Calculated properties

a freestanding HfO₂ membrane with (001) faces and 6 cation layers, derived from the antipolar orthorhombic Pbca polymorph (planes indexed in a 10.0 × 5.2 × 5.0 Å lattice, strained by +3% along both in-plane axes, bare surfaces) was studied in r²SCAN+rVV10 (remark: not checked against measurements), where its γ_surf (mean of both faces, relative to the equally strained crystal) equals 2.11 J m-2, its relative energy (unstrained monoclinic P21/c bulk taken as zero) equals 722.7 meV per cation, its relative energy of the identically strained bulk counterpart (unstrained monoclinic P21/c bulk taken as zero) equals 116.4 meV per cation and its absolute vacuum-level difference between the two surfaces equals 0.00 eV.
wurtzite AlN with Zn on 16.7% of the cation sites and Hf on 16.7% of the cation sites ((0001) film at -1% biaxial strain, one quasi-random Al32Zn8Hf8N48 cell) was studied in HSE06 on r²SCAN+rVV10 geometries (remark: this method missed its lab check), where its calculated band gap Eg (counting any defect levels) equals 3.10 eV.
Within DFT-r2SCAN, an O atom (bonded to 1 Ga and 3 Zn; 2.89 Å from the defect) at an O vacancy holding one H (charge -1; as H on metal; the missing O was bonded to 1 Ga and 2 Zn; nearest metals Ga at 1.8 Å, Zn at 2.0 Å, Zn at 2.7 Å, Ga at 3.0 Å and Ga at 3.3 Å) in a-InGaZnO₄ obtained at a quenching rate of 3 K ps⁻¹ (remark: such values missed their lab check; a learned potential made the glass; metals trap two of the electrons, and in HSE06 such forms are almost never as stable as charge +1; includes a lasting rearrangement of the glass) is found to have a C_Q (e²qQ/h) of ¹⁷O of 2.35 MHz and an electric field gradient asymmetry parameter of 0.87.
A nearest-neighbor Sn_Si–V_O pair in alpha-quartz SiO₂ [P3₂21] (charge 0, atom: Sn with 3 O at 1.95 to 1.97 Å and 1 Si at 2.59 Å, part of the defect) was studied in DFT-r2SCAN, where its Sn Bader charge q (ground state) equals 1.75 e.
Within DFT-r2SCAN, an O atom (neighbours Ga at 1.82 Å (which has 4 O), Zn at 1.89 Å (4 O), Zn at 1.92 Å (4 O); 3.0 Å from the defect) at an O vacancy (charge +1; the missing O was bonded to 1 Ga and 2 Zn; nearest metals Zn at 1.8 Å, Ga at 1.8 Å, Ga at 2.8 Å, Zn at 2.9 Å and Zn at 3.4 Å) in amorphous In-Ga-Zn oxide (In:Ga:Zn = 1:3:6) (remark: a learned potential made the glass; it may ionize in a larger cell; this form is never the stable one in HSE06) is found to have a s contribution to the local spin moment in the PAW sphere of 0.003 electrons and a p component of the local spin magnetization in the PAW sphere of 0.037 electrons.
SiH on Co(0001) (surface cell area 0.85 nm²) was studied in rev-vdW-DF2 (remark: not checked against measurements; lies above a mixture of thinner and denser layers in rev-vdW-DF2), where its average formation energy per adsorbate at a coverage of 4.7 nm⁻², relative to gas-phase SiH₄ and H₂ equals -1.21 eV, its average formation energy per adsorbate at a coverage of 7.1 nm⁻², relative to gas-phase SiH₄ and H₂ equals -1.22 eV, its average formation energy per adsorbate at a coverage of 10.6 nm⁻², relative to gas-phase SiH₄ and H₂ equals -1.15 eV and its average formation energy per adsorbate at a coverage of 16.5 nm⁻², relative to gas-phase SiH₄ and H₂ equals -0.57 eV.
wurtzite-type Al₀.₆₇Sc₀.₃₃N containing 2.08 at.% substitutional arsenic on an anion basis (fully relaxed, single Al₃₂Sc₁₆N₄₇As SQS, single domain) was studied in r²SCAN+rVV10 (remark: this method missed its lab check), where its piezoelectric strain constant d33 equals 19.2 pm/V, its piezoelectric strain constant d31 equals -6.9 pm/V, its piezoelectric strain constant d15 equals -2.5 pm/V and its film piezoelectric modulus d33,f under substrate clamping, along c equals 11.07 pm/V.
The reaction RuO4 → RuO3* + O* at a full inhibitor layer of pivalic acid (bound by tBuCOOH → C5H9O2* + ½ H2; 3.4 per nm²), less one molecule per cell, on clean (111) surface of copper (1.48 nm² supercell) was studied in r²SCAN+rVV10 (remark: not checked against measurements; the inhibitors move aside, over an unknown barrier), where its apparent barrier (transition state vs. separated reactants) equals -3.23 eV, its activation energy Ea referenced to the adsorbed state equals 0.87 eV, its shift of the transition-state energy by the inhibitor, inhibited less uninhibited surface, each at its best site equals -0.42 eV and its reaction energy to the adsorbed products, relative to the separated reactants equals -3.44 eV.